First-principles data

SiSn (Pmna), (100) surface, 8.3 Å film, hydrogen-capped by PBEsol -> γ (relative to bulk and molecular H2) 0.202 J m⁻²
CaCo4As2, (100)-cut slab, about 14 Å thick, orientation given in the ordered crystal's axes, with phosphorus in place of the outermost arsenic by PBEsol -> mean density of states in a window of roughly ±0.2 eV centred on E_F 1.020 states/eV per atom, near-E_F spin polarization -14.49 %, maximum local spin moment 1.214 μB
CuTi2Te4 (I41/amd, tetragonal), Hf replacing Ti (Hf_Ti), substitution level 1/8 by PBEsol+DMFT -> max. long-lived d moment (PM state) 0.406 μB, maximum instantaneous local moment of a d shell 1.595 μB
Pt2PdB (Cmcm, orthorhombic) by vdW-DF2 (remark: doubtful: it includes the strain energy of another functional's geometry) -> E_form 0.0 eV/atom
K5LiSb2 (R-3m, rhombohedral) by PET-OMAD-S+D3(BJ) (machine-learned potential) -> bulk elastic modulus 16 GPa
YbHg3 (P63/mmc), (10-10) surface, 11.2 Å film by HSE06 (remark: doubtful: it includes the strain energy of another functional's geometry) -> surface formation energy 0.5 J m⁻²
InCrS3, P replacing S (P_S) (next to 1 Cr and 2 In) in a sheet, substitution level 1/12 by vdW-DF-C09 (remark: doubtful) -> ionisation energy 5.8 eV
B4PAsSb2 (R3m, rhombohedral) by PET-MAD-S 1.6 (machine-learned potential) -> single-crystal elastic constant C44 90.80 GPa, Poisson's ratio (Voigt–Reuss–Hill average) 0.184, Vickers hardness (empirical model) 15.18 GPa, longitudinal sound velocity v_l (polycrystalline) 6.982 km s⁻¹, transverse sound velocity v_t of the polycrystalline aggregate 4.343 km s⁻¹, elastic Debye temperature θ_D 574.1 K